Simulation summary

| Compound | Space group | System | Theory | Result |
|---|---|---|---|---|
| PbZrO$_4$ | P2/c, #13 | - | HSEsol | net magnetic moment μ 0.00 Bohr magnetons per atom |
| CaAu$_2$Zn$_3$ | P6/mmm, #191 | (21$\bar{3}$0) face | r2SCAN | specific surface energy 1.03 J/m^2 |
| Ca3SbN | Pm-3m | - | Boltzmann equation in r²SCAN | fraction of the phonon thermal conductivity carried by interband tunneling at 300 K (r2SCAN BTE) 4.82 %; r2SCAN Boltzmann-transport lattice thermal conductivity anisotropy (highest/lowest direction) at 300 K 1.00; smallest principal value of the lattice thermal conductivity tensor at 300 K from the Boltzmann transport equation with r²SCAN 6.62 W m⁻¹ K⁻¹; mean relative phonon linewidth at 300 K (BTE, r2SCAN) 1.69 %; κ$_l$,avg (300 K, phonon BTE, r2SCAN) 6.62 W m⁻¹ K⁻¹ |
| HgCd7Te8 | F-43m | - | r²SCAN+rVV10 | ΔE$_f$ -0.47 eV per atom |
| PdAuO2 | C2/m | - | r2SCAN | incompressibility 125 GPa |
| Sc$_3$Ni$_4$As$_4$ | Immm, #71 | - | anisotropic Eliashberg theory in PBEsol | anisotropic Eliashberg T$_c$ 0.0 K |
| β-potassium silyl | - | - | phonons at Γ and the response to a field (r²SCAN+rVV10) | AMSET input static dielectric constant ε$_0$ 6.5; effective polar optical phonon energy ħω_po 30 meV |
| LiNbO3-type ZnSnO3 | R3c | - | PBEsol, with HSE06's band energies | acoustic-phonon resistivity share ρ$_{ac}$/ρ for electrons (nearest 5%) 5 %; electron transport lifetime τ$_{tr}$ 33 fs; electron mobility along the highest-mobility axis (full matrix elements) 250 cm²/Vs; thermopower magnitude at an electron density of 10¹⁸ cm⁻³ from the same model 270 μV/K; electron density-of-states effective mass (HSE06) 0.24 m_e; μ$_e$ ⊥ c (tetragonal, trigonal or hexagonal) 250 cm²/Vs |
| Rh2InSi | Pmmn | - | r2SCAN | second-highest principal plasma energy divided by the highest 0.92; solar-weighted absorptance of a planar surface 43 %; visible light transmittance of a film 10 nm thick 33 %; −ε$_1$/ε$_2$ at 633 nm 0.07; reflectance R at λ = 633 nm 51 %; reflectivity difference ΔR between polarisations at λ = 633 nm 21 points |
| Zr$_3$BiTe | P2$_1$/m, #11 | - | r²SCAN+rVV10 | cell volume per atom 24.6 Å³/atom |
| Ca$_2$Pd$_3$Bi$_4$ | I4/mmm, #139 | - | r2SCAN | ΔE$_f$ -0.59 eV per atom |
| EuGd3S4 | Pmmm | - | r2SCAN | MFP below which phonons contribute 50% of κ$_{lat}$ at 300 K (r²SCAN, BTE) 480.7 nm; relative weight of four-phonon processes in the scattering of heat-conducting phonons at 300 K (r2SCAN Boltzmann transport) 36.5 % |